KLaZrO4 in P-421m, no. 113, (001) facet | r2SCAN meta-GGA | surface energy σ 0.30 J m⁻²
KZrS2 in R-3m, no. 166, (0001) facet | DFT (PBE) | surface energy σ 0.45 J m⁻²